Computed values

## trigonal Ta2BaO6 (#162)
r2SCAN0 results
calculated bandgap: 7.13 eV
observed: Ta2BaO6 (orthorhombic): band gap 4.1 eV